PBEsol run on tetragonal Ag1 Ti4 Zn1 in P4/mmm, No. 123 finished: elastic constant C33 = 148.4 GPa, elastic constant C44 = 97.30 GPa, Poisson's ratio (Hill average) = 0.312, longitudinal speed of sound in a polycrystal = 5.600 km/s, transverse speed of sound in a polycrystal = 2.926 km/s, elastic Debye temperature = 385.6 K
PBEsol run on tetragonal Pt5 Ru1 in P4/mmm, No. 123 finished: elastic constant C33 = 401.9 GPa, elastic constant C44 = 100.8 GPa, Poisson's ratio (Hill average) = 0.348, longitudinal speed of sound in a polycrystal = 4.617 km/s, transverse speed of sound in a polycrystal = 2.230 km/s, elastic Debye temperature = 304.4 K
PBEsol run on tetragonal Au1 Ba1 Sc1 in P4/nmm, No. 129 finished: elastic constant C33 = 58.06 GPa, elastic constant C44 = 11.18 GPa, Poisson's ratio (Hill average) = 0.372, longitudinal speed of sound in a polycrystal = 2.823 km/s, transverse speed of sound in a polycrystal = 1.274 km/s, elastic Debye temperature = 139.4 K
HSE06 run on tetragonal Pd2 Ta3 in I4/mmm, No. 139 finished: elastic constant C33 = 260.2 GPa, elastic constant C44 = 109.7 GPa, Poisson's ratio (Hill average) = 0.355
N12 run on SiC in P42/mnm finished: elastic constant C33 = 542.9 GPa, elastic constant C44 = 156.2 GPa, Poisson's ratio (Hill average) = 0.216, Vickers hardness (empirical estimate) = 23.11 GPa, longitudinal speed of sound in a polycrystal = 11.52 km/s, transverse speed of sound in a polycrystal = 6.932 km/s [lab value: SiC (phase not stated): Poisson's ratio = 0.19 (bulk value), Knoop hardness = 24.52 GPa (100 g load, average), longitudinal speed of sound = 13.06 km/s, transverse speed of sound = 7.52 km/s (ceramic, 293 K, sintered)]
PBEsol run on hexagonal Ge1 Pd1 Pt1 in P6₃mc, No. 186 finished: elastic constant C33 = 166.0 GPa, elastic constant C44 = 71.26 GPa, Poisson's ratio (Hill average) = 0.356, longitudinal speed of sound in a polycrystal = 4.309 km/s, transverse speed of sound in a polycrystal = 2.039 km/s, elastic Debye temperature = 273.1 K
PBEsol run on tetragonal Ag1 Ge2 Hf1 in P4/nmm, No. 129 finished: elastic constant C33 = 173.9 GPa, elastic constant C44 = 70.97 GPa, Poisson's ratio (Hill average) = 0.276, longitudinal speed of sound in a polycrystal = 4.530 km/s, transverse speed of sound in a polycrystal = 2.521 km/s, elastic Debye temperature = 323.2 K
PBEsol run on tetragonal Al2 Au1 Zr2 in P4/mbm, No. 127 finished: elastic constant C33 = 187.1 GPa, elastic constant C44 = 107.8 GPa, Poisson's ratio (Hill average) = 0.233, longitudinal speed of sound in a polycrystal = 5.514 km/s, transverse speed of sound in a polycrystal = 3.253 km/s, elastic Debye temperature = 406.3 K
PBEsol run on trigonal S3 Sr2 Y1 in P3̄m1, No. 164 finished: elastic constant C33 = 113.8 GPa, elastic constant C44 = 58.31 GPa, Poisson's ratio (Hill average) = 0.236, longitudinal speed of sound in a polycrystal = 5.500 km/s, transverse speed of sound in a polycrystal = 3.235 km/s, elastic Debye temperature = 370.1 K
PBEsol run on tetragonal As8 Hf2 Ni3 Zr2 in P4̄m2, No. 115 finished: elastic constant C33 = 194.5 GPa, elastic constant C44 = 75.73 GPa, Poisson's ratio (Hill average) = 0.295
r²SCAN run on VNi3 in P63/mmc finished: elastic constant C33 = 432.8 GPa, elastic constant C44 = 72.94 GPa, Poisson's ratio (Hill average) = 0.310, longitudinal speed of sound in a polycrystal = 6.604 km/s, transverse speed of sound in a polycrystal = 3.463 km/s, elastic Debye temperature = 520.6 K
PBEsol run on tetragonal Ca1 Ga2 Pd1 Pt1 in P4/nmm, No. 129 finished: elastic constant C33 = 164.6 GPa, elastic constant C44 = 43.24 GPa, Poisson's ratio (Hill average) = 0.368, longitudinal speed of sound in a polycrystal = 4.163 km/s, transverse speed of sound in a polycrystal = 1.903 km/s, elastic Debye temperature = 242.3 K
PBEsol run on tetragonal Co1 Ni2 Si4 V2 in I4mm, No. 107 finished: elastic constant C33 = 278.6 GPa, elastic constant C44 = 50.37 GPa, Poisson's ratio (Hill average) = 0.363, longitudinal speed of sound in a polycrystal = 6.805 km/s, transverse speed of sound in a polycrystal = 3.160 km/s, elastic Debye temperature = 449.2 K
PBEsol run on Sr2Sc2Bi2S in I4/mmm finished: elastic constant C33 = 91.80 GPa, elastic constant C44 = 16.65 GPa, Poisson's ratio (Hill average) = 0.267, longitudinal speed of sound in a polycrystal = 3.773 km/s, transverse speed of sound in a polycrystal = 2.127 km/s, elastic Debye temperature = 230.7 K
PBEsol run on tetragonal F6 Mg1 Ra2 in I4/mmm, No. 139 finished: elastic constant C33 = 85.32 GPa, elastic constant C44 = 36.70 GPa, Poisson's ratio (Hill average) = 0.274, longitudinal speed of sound in a polycrystal = 3.912 km/s, transverse speed of sound in a polycrystal = 2.182 km/s, elastic Debye temperature = 290.0 K
SOGGA run on trigonal C1 N3 Nb2 Ta2 in P3̄m1, No. 164 finished: elastic constant C33 = 514.1 GPa, elastic constant C44 = 181.5 GPa, Poisson's ratio (Hill average) = 0.297
r²SCAN run on rhombohedral Ca1 O8 P2 Sr2 in R3̄m, No. 166 finished: elastic constant C33 = 220.8 GPa, elastic constant C44 = 45.13 GPa, Poisson's ratio (Hill average) = 0.284, longitudinal speed of sound in a polycrystal = 6.398 km/s, transverse speed of sound in a polycrystal = 3.515 km/s, elastic Debye temperature = 503.8 K
HSE12s run on hexagonal C2 Hf3 Si1 in P6₃/mmc, No. 194 finished: elastic constant C33 = 359.8 GPa, elastic constant C44 = 155.9 GPa, Poisson's ratio (Hill average) = 0.206
PBEsol run on tetragonal Mn4 Nb5 Ru1 in P4/mmm, No. 123 finished: elastic constant C33 = 428.6 GPa, elastic constant C44 = 65.20 GPa, Poisson's ratio (Hill average) = 0.336, longitudinal speed of sound in a polycrystal = 6.301 km/s, transverse speed of sound in a polycrystal = 3.133 km/s, elastic Debye temperature = 432.3 K
LDA run on rhombohedral F3 Li2 Mo1 Na1 O3 in R3, No. 146 finished: elastic constant C33 = 115.9 GPa, elastic constant C44 = 34.82 GPa, highest zone-centre vibration of the computed cell = 916.0 cm⁻¹, energy of mixing from Na3MoO3F3 and Li3MoO3F3 in the R3 structure = -1.550 meV/atom, Poisson's ratio (Hill average) = 0.269, longitudinal speed of sound in a polycrystal = 5.497 km/s
HSE06+D3(BJ) run on trigonal ordered Hf₀.₇₅Ti₀.₂₅Se₁.₂₅Te₀.₇₅ in P3m1, No. 156 finished: elastic constant C33 = 63.06 GPa, elastic constant C44 = 21.97 GPa, Poisson's ratio (Hill average) = 0.192
PBEsol run on trigonal As1 O6 Sb1 Sr1 in P312, No. 149 finished: elastic constant C33 = 121.8 GPa, elastic constant C44 = 42.85 GPa, Poisson's ratio (Hill average) = 0.288, longitudinal speed of sound in a polycrystal = 5.842 km/s, transverse speed of sound in a polycrystal = 3.188 km/s, elastic Debye temperature = 444.6 K
PBEsol run on tetragonal Mg1 Pd3 Y2 in P4/mmm, No. 123 finished: elastic constant C33 = 153.1 GPa, elastic constant C44 = 38.50 GPa, Poisson's ratio (Hill average) = 0.337, longitudinal speed of sound in a polycrystal = 4.436 km/s, transverse speed of sound in a polycrystal = 2.198 km/s, elastic Debye temperature = 274.7 K
PBEsol run on tetragonal Ge1 Y1 Zr1 in I4/mmm, No. 139 finished: elastic constant C33 = 184.8 GPa, elastic constant C44 = 58.53 GPa, Poisson's ratio (Hill average) = 0.286
PBEsol run on hexagonal N2 P1 Sn1 Zr4 in P6̄m2, No. 187 finished: elastic constant C33 = 301.6 GPa, elastic constant C44 = 121.6 GPa, Poisson's ratio (Hill average) = 0.263, longitudinal speed of sound in a polycrystal = 6.468 km/s, transverse speed of sound in a polycrystal = 3.670 km/s, elastic Debye temperature = 483.4 K
r²SCAN run on tetragonal ordered HgGe₀.₅Si₀.₅P₂ in I4̄, No. 82 finished: elastic constant C33 = 113.0 GPa, elastic constant C44 = 57.68 GPa, Poisson's ratio (Hill average) = 0.270, longitudinal speed of sound in a polycrystal = 4.808 km/s, transverse speed of sound in a polycrystal = 2.697 km/s, elastic Debye temperature = 320.2 K
PBEsol run on Mg3Hf2 in R-3m finished: elastic constant C33 = 127.2 GPa, elastic constant C44 = 19.12 GPa, Poisson's ratio (Hill average) = 0.310, longitudinal speed of sound in a polycrystal = 3.834 km/s, transverse speed of sound in a polycrystal = 2.012 km/s, elastic Debye temperature = 238.4 K
PBEsol run on trigonal Cd1 Ge1 O6 Te1 in P312, No. 149 finished: elastic constant C33 = 145.5 GPa, elastic constant C44 = 37.55 GPa, Poisson's ratio (Hill average) = 0.315, longitudinal speed of sound in a polycrystal = 5.694 km/s, transverse speed of sound in a polycrystal = 2.961 km/s, elastic Debye temperature = 431.1 K
LDA run on rhombohedral Bi1 Ga1 Ge2 Te5 in R3m, No. 160 finished: elastic constant C33 = 50.98 GPa, elastic constant C44 = 11.69 GPa, Poisson's ratio (Hill average) = 0.335
PBEsol run on Ag2CuSnSe4 in I-42m finished: elastic constant C33 = 80.35 GPa, elastic constant C44 = 22.04 GPa, Poisson's ratio (Hill average) = 0.390, longitudinal speed of sound in a polycrystal = 3.653 km/s, transverse speed of sound in a polycrystal = 1.549 km/s, elastic Debye temperature = 179.1 K
PBEsol run on tetragonal Mg5 Pd1 Rh4 in P4/mmm, No. 123 finished: elastic constant C33 = 179.0 GPa, elastic constant C44 = 78.05 GPa, Poisson's ratio (Hill average) = 0.289, longitudinal speed of sound in a polycrystal = 5.354 km/s, transverse speed of sound in a polycrystal = 2.916 km/s, elastic Debye temperature = 394.3 K
PBEsol run on trigonal C1 Ta1 W1 in P3̄m1, No. 164 finished: elastic constant C33 = 541.1 GPa, elastic constant C44 = 161.9 GPa, Poisson's ratio (Hill average) = 0.264